Simulation summary

With DFT (r2SCAN), we obtain for the (100) face of tetragonal Sr₂Ti₂As₂OF₂ (I4/mmm) (8.0 Å film) a mean nearest-neighbour (NN) spacing of 2.289 Å, a film thickness (nucleus to nucleus) of 6.326 Å and a shortest interatomic distance of 1.924 Å.

Calculations on the (110) surface of Sr2Ca (I4/mmm) (5.8 Å film) with DFT (r2SCAN) yield a mean nearest-neighbour (NN) spacing of 3.927 Å, a film thickness (nucleus to nucleus) of 2.977 Å and a shortest interatomic distance of 3.912 Å.

Calculations on the (010) face of orthorhombic Hf₂N (dihafnium nitride) (Pnnm) (13.6 Å film) with DFT (r2SCAN) yield a mean nearest-neighbour (NN) spacing of 2.195 Å, a film thickness (nucleus to nucleus) of 12.54 Å and a shortest interatomic distance of 2.077 Å.

With DFT (PBEsol), we obtain for the (001) face of α-NaHg (7.7 Å film) a mean nearest-neighbour (NN) spacing of 3.042 Å, a film thickness (nucleus to nucleus) of 5.500 Å and a shortest interatomic distance of 2.929 Å.

With DFT (PBEsol), we obtain for a film, in (110) orientation, of Sn (tin) (about 8 Å thick, with Si for the outermost Sn) a mean nearest-neighbour (NN) spacing of 2.906 Å, a thickness excluding van der Waals radii of 6.764 Å and a substituent–host nearest-neighbor distance in the film of 2.686 Å.

Calculations on the (001) face of monoclinic KAsF₆ (potassium hexafluoroarsenate) (C2/m) (4.2 Å film) with hybrid DFT (HSE06) yield a mean nearest-neighbour (NN) spacing of 1.854 Å, a film thickness (nucleus to nucleus) of 2.032 Å and a shortest interatomic distance of 1.735 Å.

With DFT (r2SCAN), we obtain for the (001) face of monoclinic Ta₂NiSi₂ (C2/m) (8.0 Å film) a mean nearest-neighbour (NN) spacing of 2.401 Å, a film thickness (nucleus to nucleus) of 6.517 Å and a shortest interatomic distance of 2.220 Å.

Calculations on the (110) face of tetragonal Zr₄Ag (I4/m) (10.0 Å film) with DFT (r2SCAN) yield a mean nearest-neighbour (NN) spacing of 2.929 Å, a film thickness (nucleus to nucleus) of 8.464 Å and a shortest interatomic distance of 2.845 Å.

With DFT (r2SCAN), we obtain for the (11-20) face of rhombohedral Sc₂PAs (R-3m) (9.4 Å film) a mean nearest-neighbour (NN) spacing of 2.638 Å, a film thickness (nucleus to nucleus) of 7.992 Å and a shortest interatomic distance of 2.549 Å.

With DFT (r2SCAN), we obtain for the (11-20) face of trigonal GaAl₃N₂P₂ (P3m1) (7.0 Å film) a mean nearest-neighbour (NN) spacing of 2.014 Å, a film thickness (nucleus to nucleus) of 6.375 Å and a shortest interatomic distance of 1.790 Å.

Calculations on the (100) face of tetragonal CaMnRuGe₂ (I-4m2) (8.0 Å film) with DFT (PBEsol) yield a mean nearest-neighbour (NN) spacing of 2.539 Å, a film thickness (nucleus to nucleus) of 6.432 Å and a shortest interatomic distance of 2.401 Å.

With DFT (r2SCAN), we obtain for the (10-10) face of hexagonal TiPdIn (P6₃/mmc) (4.0 Å film) a mean nearest-neighbour (NN) spacing of 2.730 Å, a film thickness (nucleus to nucleus) of 2.828 Å and a shortest interatomic distance of 2.709 Å.

With DFT (r2SCAN), we obtain for the (110) surface of Zr3Co2Cu (P4/mmm) (9.0 Å film) a mean nearest-neighbour (NN) spacing of 2.563 Å, a film thickness (nucleus to nucleus) of 6.990 Å and a shortest interatomic distance of 2.499 Å.

Calculations on the (101) face of tetragonal Co₃Si (I4/mcm) (4.0 Å film) with DFT (PBEsol) yield a mean nearest-neighbour (NN) spacing of 2.378 Å, a film thickness (nucleus to nucleus) of 2.089 Å and a shortest interatomic distance of 2.376 Å.

Calculations on the (101) face of tetragonal AuAl (P4/nmm) (8.8 Å film) with DFT (r2SCAN) yield a mean nearest-neighbour (NN) spacing of 2.579 Å, a film thickness (nucleus to nucleus) of 7.856 Å and a shortest interatomic distance of 2.542 Å.

Calculations on the (11-20) surface of CoAgCu2 (R3m) (3.9 Å film) with DFT (r2SCAN) yield a mean nearest-neighbour (NN) spacing of 2.437 Å, a film thickness (nucleus to nucleus) of 2.987 Å and a shortest interatomic distance of 2.112 Å.

With DFT (r2SCAN), we obtain for the (110) face of tetragonal Ag₃Cu₇ (P4mm) (7.7 Å film) a mean nearest-neighbour (NN) spacing of 2.505 Å, a film thickness (nucleus to nucleus) of 6.171 Å and a shortest interatomic distance of 2.392 Å.

With DFT (PBEsol), we obtain for the (10-10) surface of Sc3Ir2Co (P-3m1) (3.9 Å film) a mean nearest-neighbour (NN) spacing of 2.406 Å, a film thickness (nucleus to nucleus) of 3.124 Å and a shortest interatomic distance of 2.125 Å.

With DFT (r2SCAN), we obtain for the (11-20) face of trigonal Ni₂AgCuAl₆ (P3m1) (6.2 Å film) a mean nearest-neighbour (NN) spacing of 2.422 Å, a film thickness (nucleus to nucleus) of 4.530 Å and a shortest interatomic distance of 2.354 Å.

With DFT (r2SCAN), we obtain for the (001) surface of Au2Al (I41/amd) (22.8 Å film) a mean nearest-neighbour (NN) spacing of 2.663 Å, a film thickness (nucleus to nucleus) of 20.36 Å and a shortest interatomic distance of 2.648 Å.

With hybrid DFT (HSE06), we obtain for the (001) face of monoclinic BaWO₄ (barium tungstate) (P2₁/m) (14.6 Å film) a mean nearest-neighbour (NN) spacing of 1.965 Å, a film thickness (nucleus to nucleus) of 12.58 Å and a shortest interatomic distance of 1.785 Å.

With hybrid DFT (HSE06), we obtain for the (11-20) face of rhombohedral Ca₂LaBiO₆ (R-3) (9.0 Å film) a mean nearest-neighbour (NN) spacing of 2.133 Å, a film thickness (nucleus to nucleus) of 7.536 Å and a shortest interatomic distance of 1.992 Å.

With DFT (r2SCAN), we obtain for the (010) surface of Sc3FeC4 (Immm) (4.3 Å film) a mean nearest-neighbour (NN) spacing of 1.755 Å, a film thickness (nucleus to nucleus) of 3.064 Å and a shortest interatomic distance of 1.321 Å.

With DFT (PBEsol), we obtain for a film, in (111) orientation, of Ti₆In₂N (about 10 Å thick (on the ordered crystal's own axes), with Fe for the outermost In) a mean nearest-neighbour (NN) spacing of 2.163 Å, a thickness excluding van der Waals radii of 7.015 Å and a substituent–host nearest-neighbor distance in the film of 2.342 Å.